formula & space group & case & method & remark & result \\
\hline
Y4SiGeS2 (100) surface & I-4m2, tetragonal & 11.3 Å slab & SG4 & doubtful: it includes the strain energy of another functional's geometry & surface formation energy 0.85 J m-2 \\
NbPt12Al3 & P4/mmm, tetragonal & neutral vacancy on the Al sublattice (site 2 of 2), 32-atom supercell, referenced to the pure elements & PET-MAD-S 1.6 (machine-learned potential) & - & defect formation energy 3.28 eV \\
Sc2MnRh3 & Cmmm & (100) surface, 6.5 Å film & HSEsol & - & density of states within about 0.2 eV of the Fermi energy 0.328 states/eV per atom; spin polarization P close to the Fermi level -8.92 %; largest on-site spin moment 4.527 μ_B \\
CsPo & P63/mmc & - & PBEsol & - & polycrystalline shear modulus in the Voigt-Reuss-Hill approximation 7.51 GPa; Hill-averaged Young's modulus 19.41 GPa; c11 22.78 GPa; c12 14.12 GPa; c13 2.56 GPa; c33 60.31 GPa \\
Sr2SiO4 & Fddd & (010) surface, 7.6 Å film & HISS & - & EA 2.21 eV \\
Ga6Al4AsN3P6 & C2, monoclinic & - & PET-OMAD-S (machine-learned potential) & - & polycrystalline shear modulus in the Voigt-Reuss-Hill approximation 53.20 GPa; Hill-averaged Young's modulus 135.6 GPa; maximum zone-centre vibrational frequency of the computational cell 578.7 cm^-1; enthalpy of mixing ΔH_mix from the I-4m2 end members Ga3Al2N2P3 and Ga3Al2As2P3 5.166 meV/atom; isotropic Poisson ratio (VRH) 0.274; Vickers hardness HV from an empirical formula 8.034 GPa \\
Sr4Pt2Au (0001) surface & R-3m, rhombohedral & 8.5 Å slab & SCAN+rVV10 & - & vacuum work function 2.63 eV \\
Na2TaNbSe3Te & Cm, monoclinic & - & r2SCAN & doubtful: it includes the strain energy of another functional's geometry & E_form -1.02 eV per atom \\